Computed values

TaNbCo4 in F-43m by PBEsol -> atomic volume 12 A^3/atom